First-principles data

| compound | case | theory | remark | result |
|---|---|---|---|---|
| Ru(PF3)5* → Ru(PF3)4* + PF3* on Ru(0001) precovered with 7.5 H atoms/nm² | surface cell area 1.59 nm² | r2SCAN+rVV10//rev-vdW-DF2 | the same calculation in rev-vdW-DF2 missed its lab check on clean surfaces' barriers; the barrier may be too high, as the path starts above the reactants' lowest state; no saddle was found on the path | energy of the highest point on the proposed path relative to the adsorbed reactant 0.92 eV; barrier along the proposed path, relative to the gas-phase reactant 0.10 eV |
| BH2OC(CH3)(CHC(CH3)(O))(a) → BHOC(CH3)(CHC(CH3)(O))(a) + H(a) on iridium(211) | - | rev-vdW-DF2 | this method missed its lab check; a bond is so stretched that an adsorbate may be little more than its pieces; a lower, chelated state may have been missed; the path may not begin at the reactant's pose; no saddle, as the path falls straight to the products | energy of the highest point on the proposed path relative to the adsorbed reactant 0.12 eV |
| the reaction Al(CH3)3* → Al(CH3)2* + CH3* on Al/Ir-terminated IrAl(110) precovered with 2.9 PF3 per nm² | 1.02 nm² cell | optB88-vdW//rev-vdW-DF2 | the same calculation in rev-vdW-DF2 missed its lab check on clean surfaces' barriers; a bond is so stretched that an adsorbate may be little more than its pieces; an adsorbed state may be short-lived; no saddle, as the path falls straight to the products | energy of the highest point on the proposed path relative to the adsorbed reactant 0.13 eV |
| the reaction Al(C2H5)2(dmap)* → Al(C2H5)(dmap)* + C2H5* on Al-terminated Ni2Al3(10-11) | dmap: 1-dimethylamino-2-propoxide | optB88-vdW//rev-vdW-DF2 | the same calculation in rev-vdW-DF2 missed its lab check; no saddle was found on the path | energy of the highest point on the proposed path relative to the adsorbed reactant 0.42 eV; barrier along the proposed path, relative to the gas-phase reactant -1.64 eV |
| elementary step Nb(CH3)3Cl2* → Nb(CH3)3Cl* + Cl* on NbSi2(10-12) (Si termination) with CH3 pre-adsorbed at 6.5 per nm² | surface cell area 1.53 nm² | r2SCAN+rVV10//rev-vdW-DF2 | the same calculation in rev-vdW-DF2 missed its lab check on clean surfaces' barriers; the surface itself rearranges; the barrier may be far too high, as the path may not begin at the reactant's lowest pose; the layer rearranges into a higher form than its reference, and a lower one may exist; may include a further rebuilding of the surface; no saddle was found on the path | energy of the highest point on the proposed path relative to the adsorbed reactant 1.92 eV |